DFT results

Q: What does r2SCAN give for wurtzite-derived zinc silicon nitride?
A: The density is 4.91 g/cm³, the energy above competing phases is -206 meV/atom and the cohesive energy is 4.90 eV/atom.

Task: estimate the r2SCAN result for niobium tungsten silicide (Nb<sub>2</sub>WSi<sub>2</sub>) (space group P4/mbm, No. 127).
Answer: density 9.26 g/cm³, energy above competing phases 27 meV/atom, cohesive energy 6.56 eV/atom and states at Fermi level 0.51 per eV per atom

Q: What does r2SCAN give for lead zirconium oxide (PbZrO<sub>4</sub>) (space group P2/c, No. 13)?
A: The density is 7.64 g/cm³, the energy above competing phases is 35 meV/atom and the cohesive energy is 5.63 eV/atom.

Task: estimate the r2SCAN result for NaLiZnSe2 (space group P3m1).
Answer: density 4.02 g/cm³